r2SCAN+rVV10 predicts that La2Sb (P4/nmm) has a magnetic moment of 0.23 Bohr magnetons per atom.
r2SCAN gives orthorhombic NiPdAu (Cmcm) a magnetic moment of 0.33 Bohr magnetons per atom.
r2SCAN predicts that Na5PuS5 (C2/m) has a magnetic moment of 0.00 Bohr magnetons per atom.
r2SCAN predicts that TaWMn4 (P-3m1) has a magnetic moment of 0.00 Bohr magnetons per atom.
r2SCAN+U predicts that monoclinic Rb2Cu(SO4)2·6H2O (P21/c) has a magnetic moment of 0.03 Bohr magnetons per atom.
r2SCAN gives tetragonal Cr3N2 (I4/mmm) a magnetic moment of 0.41 Bohr magnetons per atom.
r2SCAN+U gives monoclinic Fr2Np2O7 (C2/m) a magnetic moment of 0.00 Bohr magnetons per atom.
r2SCAN predicts that tetragonal ZrTiPdAg (P4mm) has a magnetic moment of 0.00 Bohr magnetons per atom.
r2SCAN+U+rVV10 gives KPbFe2I8 (P1) a magnetic moment of 0.00 Bohr magnetons per atom.
r2SCAN+U predicts that monoclinic La3AgFe4O12 (Pm) has a magnetic moment of 0.00 Bohr magnetons per atom.
r2SCAN+rVV10 predicts that monoclinic FeCH3PO3·H2O (P21) has a magnetic moment of 0.00 Bohr magnetons per atom.
r2SCAN+rVV10 predicts that trigonal NbMo2Te2Se4 (P3m1) has a magnetic moment of 0.09 Bohr magnetons per atom.
r2SCAN gives monoclinic PbCr5S8 (C2/m) a magnetic moment of 0.00 Bohr magnetons per atom.
r2SCAN gives monoclinic Hf2FeSb (P21/m) a magnetic moment of 0.00 Bohr magnetons per atom.
r2SCAN gives Sc2Mn3Co (Cmcm) a magnetic moment of 0.41 Bohr magnetons per atom.
r2SCAN gives cubic WFe4Pd (F-43m) a magnetic moment of 1.41 Bohr magnetons per atom.